First-principles data

- SrMgAgAl2 (Imm2), neutral Mg_Sr, 25-atom cell: r2SCAN+D3(BJ) density of states within about 0.4 eV of the Fermi level 0.436 states/eV per atom
- Po(311) (Pm-3m), 6.0 Å film: r2SCAN+D3(BJ) density of states within about 0.2 eV of the Fermi level 0.311 states/eV per atom
- Au9AgIn2 (P4/mmm): MS-PBEl density of states within about 0.4 eV of the Fermi level 0.317 states/eV per atom
- Au2Cu3InSn6 (Cm), neutral v_Sn (next to 2 Au, 3 Cu, 1 In and 3 Sn), 36-atom cell, from the pure elements: r2SCAN+D3(BJ)+SOC (remark: doubtful: it includes the strain energy of another functional's geometry) formation energy 0.4 eV
- In4AlP4As (I-4m2), (100) surface, 8.3 Å film: r2SCAN ionization potential 5.3 eV
- Ag2B2SSe3 (C2): PET-MAD-S 1.6 (machine-learned potential) volume 18 Å³/atom
- SrGeV2O8 (C2/m): SCAN calculated smallest direct gap 3.788 eV
- Rb2AuCuTe2 (C2/m): r2SCAN volume 39 Å³/atom
- Sr2Au4ZnAl3 (P-4m2): AM05 formation energy -0.6 eV/atom
- TaVCrC2 (R3m), Si_C (next to 3 Ta and 3 V), 1 in 14: HISS density of states within about 0.4 eV of the Fermi level 0.343 states/eV per atom
- LaScNi10 (Pmmm), neutral Ni vacancy (site 1 of 5), 24-atom cell, from the pure elements: r2SCAN+rVV10 (remark: doubtful: it includes the strain energy of another functional's geometry) formation energy 1.8 eV
- Hf2TiN2 (C2/m): HSE06 calculated band gap 0.0 eV
- Al2O3 (C2/c), (010) surface, 5.7 Å film: PBEsol ionization potential 7.0 eV
- Zr2Ni3Ir (R-3m): r2SCAN (remark: doubtful: the cell and its end members may not have kept one structure) energy of mixing from ZrNi2 and ZrIr2 in the Fd-3m structure -84.66 meV/atom
- Fr5HF4 (I4/m), neutral v_Fr (next to 4 F and 2 H), 30-atom cell: HSE06 calculated widest gap near the Fermi level 3.406 eV, calculated gap between filled and empty levels 0.353 eV, net spin moment of the cell 1 μB, largest spin moment on one atom 0.408 μB
- Ga6Se5S (P3m1), neutral Se interstitial, 36-atom cell: PBE0 calculated widest gap near the Fermi level 2.516 eV, calculated gap between filled and empty levels 2.516 eV